DFT results

In-Ga-Zn oxide (amorphous, 1:1:4 metal atomic ratio), O atom (of a hydroxyl; neighbours Zn at 2.01 Å (which has 4 O), Zn at 2.09 Å (5 O), In at 2.21 Å (6 O); H at 0.974 Å; 0.97 Å from the defect) at interstitial H (charge +1; as a hydroxyl; nearest metals Zn at 2.3 Å, Zn at 2.5 Å, Zn at 2.5 Å, In at 2.6 Å and Ga at 2.7 Å), 1 eV broadening, energy scale calibrated to ZnO's measured peak / LAK with a full core hole on r2SCAN geometries (remark: not checked against measurements; a learned potential made the glass) / O K-edge XAS peak cross-section (1st of 2 peaks) 1.35 Mb / σ_abs at O K-edge peak 2 of 2 0.55 Mb
bare Ru(0001) surface, reaction MeSH → CH3S* + H* (MeSH = methanethiol), 1.01 nm² cell / r2SCAN+rVV10 (remark: this method missed its lab check on barriers) / surface reaction barrier starting from the adsorbed state 0.17 eV / saddle-point energy relative to the isolated reactants -1.63 eV
a-HfO2 with an areal fluorine density of 6.7×10¹⁴ cm⁻², ligand transfer F* + SOCl2 → Cl* + SOFCl, which hands Cl to a top Hf atom (originally bonded to 5 F and 1 O), 1.19 nm² cell / r2SCAN+rVV10 (remark: this method missed its lab check on barriers; a higher saddle may lie on the way; a lower path may exist; one patch of a glass that a learned potential made; the barrier may be largely the molecule's release from another site; the surface is metastable, as it has a lower form) / E(TS) − E(adsorbed state) 1.26 eV / ΔETS (relative to the separated reactants) 0.32 eV / reverse activation barrier relative to the adsorbed products 0.42 eV / overall activation barrier including product desorption (maximum energy increase from any state to a subsequent one) 1.26 eV
rocksalt GaN co-doped with 4.17% Be on the cation sublattice and 4.17% O on the anion sublattice, stress-free, one quasi-random Ga46Be2N46O2 cell / DFT (PBEsol) (remark: not checked against measurements) / lattice parameter a 4.217 Å
the reaction Al(Me-amd)(CH3)2* → Al(Me-amd)(CH3)* + CH3* on Al-terminated RuAl(100), Me-amd: N,N'-dimethylacetamidinate / harmonic transition-state theory on optB88-vdW//rev-vdW-DF2 (remark: the same calculation in rev-vdW-DF2 missed its lab check on barriers) / log10(k1/s⁻¹), forward step, T = 200 °C 6.1 / log10(k1/s⁻¹), forward step, T = 300 °C 7.8 / log10(k1/s⁻¹), forward step, T = 400 °C 9.1 / log10 of the reverse rate constant in s⁻¹ at 300 °C, per site at unit coverages 5.9 / log₁₀ of the surface reaction probability per collision from the gas phase at 300 °C 0.0
cubic gallium(III) antimonide / HSE06 (partly with r2SCAN force constants) + 3- and 4-phonon and isotope scattering (remark: not checked against measurements) / ⟨τph⁻¹⟩ (0.5 THz, 300 K) 1.5 ns⁻¹ / ⟨τph⁻¹⟩ (1 THz, 300 K) 2.2 ns⁻¹ / ⟨τph⁻¹⟩ (1.5 THz, 300 K) 12 ns⁻¹ / ⟨τph⁻¹⟩ (2 THz, 300 K) 38 ns⁻¹ / ⟨τph⁻¹⟩ (3 THz, 300 K) 47 ns⁻¹
indium gallium zinc oxide (P2/m, monoclinic), sodium in an interstitial position (Na_i), with its cations ordered, in the lowest form on its migration path / DFT (r2SCAN) (remark: a rival form or path lies close; not checked against measurements) / relaxation volume for q = +1, EF at the VBM 10.7 Å³ / relaxation volume (charge state +1, electron reservoir at the CBM) 13.8 Å³
acetylacetone (enol) adsorbed on amorphous Al2O3 with 7.2 OH per nm², coverage 0.90 per nm², intact / r2SCAN+rVV10 (remark: one small patch, and a learned potential made the glass; the surface is metastable, as it has a lower form) / surface deformation energy 0.59 eV / E_def(adsorbate) 0.10 eV / E_int between the deformed adsorbate and surface -2.12 eV / nonlocal correlation contribution to the adsorption energy (dispersion) -0.46 eV
Hf0.5Zr0.5O2 in the tetragonal P42/nmc phase with 6.25% silicon substitution on the cation sublattice, clamped to the polar phase's (001) plane at 0% biaxial strain, in its own lowest orientation, one quasi-random Hf15Zr15Si2O64 cell / DFT (PBEsol) (remark: not checked against measurements; the tetragonal cell is distorted, and is tetragonal only on average) / shortest pseudocubic lattice parameter 5.018 Å / intermediate pseudocubic lattice constant 5.040 Å / largest of the three pseudocubic cell lengths 5.283 Å
*CH3CH2OH + *I → *CH3CH2O + *HI on Cu(111) / rev-vdW-DF2 (remark: not checked against measurements) / reaction energy relative to isolated adsorbed species, without coadsorbate interactions 1.50 eV
amorphous In-Zn oxide (In:Zn = 2:1), O atom (bonded to 2 In and 1 Zn; to 3 In and 1 Zn without the defect; 2.64 Å from the defect) at interstitial H (charge -1; as H on metal; nearest metals In at 1.8 Å, In at 1.9 Å, Zn at 2.9 Å, In at 3.0 Å and Zn at 3.4 Å) / DFT (r2SCAN) (remark: such values missed their lab check; a learned potential made the glass; usually not the lowest form at this charge) / nuclear quadrupole coupling constant C_Q of ¹⁷O -2.26 MHz / η (EFG) 0.23
InMe3 adsorbed on fluorinated wurtzite ZnO(10-10), with 11.9 F per nm², coverage 0.75 per nm², reacted: split into InC2H6 (on F and O) and CH3 (on Zn), 1 In-C bond opened / HSE06-D3//r2SCAN+rVV10 (remark: not checked against measurements; the surface is metastable, as it has a lower form; other products may be lower) / energy of reactive adsorption from the gas phase, negative for exothermic adsorption -1.64 eV
otherwise H-passivated Si(110) surface, reaction SiH3CH3(g) → SiH2CH3* + H* (dissociative adsorption) at two bonded surface atoms (bare Si and bare Si), 1.25 nm² cell / HSE06-D3(BJ)//r2SCAN+rVV10 (remark: not checked against measurements) / adsorption energy before reaction (negative if bound) -0.61 eV / reaction energy relative to the separated reactants -2.50 eV
CH2NCH* → CH2NC* + H* on Ni/Si-terminated NiSi(111) / harmonic transition-state theory on rev-vdW-DF2 (remark: this method missed its lab check on barriers) / log10(k1/s⁻¹), forward step, T = 200 °C 3.0 / log10(k1/s⁻¹), forward step, T = 300 °C 4.9 / log10(k1/s⁻¹), forward step, T = 400 °C 6.1 / log10 of the reverse rate constant in s⁻¹ at 300 °C, per site at unit coverages 5.1
SiHI3 surface species on an MoSi2(112) slab (tetragonal, Si-terminated) / detailed balance with unit sticking on r2SCAN+rVV10//rev-vdW-DF2 (remark: the same calculation in rev-vdW-DF2 missed its lab check on binding energies; a pose with a barely broken bond is lower; some starts fell apart, so it may be short-lived) / desorption rate constant at 200 °C, log10(k/s⁻¹) 9.7 / desorption rate constant at 300 °C, log10(k/s⁻¹) 10.9 / desorption rate constant at 400 °C, log10(k/s⁻¹) 11.8
gas-phase reaction GaEt3(NH2Me) → GaEt3 + MeNH2 / a collision-limit estimate on PBE0-D3(BJ) (remark: not checked against measurements) / log₁₀ of the upper-bound high-pressure-limit rate coefficient in s⁻¹ at 200 °C 9.8 / log₁₀ of the upper-bound high-pressure-limit rate coefficient in s⁻¹ at 300 °C 11.3 / log₁₀ of the upper-bound high-pressure-limit rate coefficient in s⁻¹ at 400 °C 12.3